Compound	Space group	System	Method	Remark	Result
ZnBeGe₂As₄	I4̄2m, tetragonal	temperature: 750, mass of: As, mass: 45.8	Boltzmann equation in r2SCAN+rVV10, with As's mass set to 45.8	without scattering by electrons	κL along b at 750 K (r2SCAN, phonon BTE, modified mass for one element) 11.29 W m-1 K-1; κL along c at 750 K (r2SCAN BTE, mass of one atomic species changed) 8.84 W m-1 K-1
Cs3Tl7Bi4	Immm	-	Meep, on r2SCAN+rVV10	-	wire-grid polarizer extinction ratio at 248 nm 14.9 dB; wire-grid polarizer transmittance at 248 nm 40 %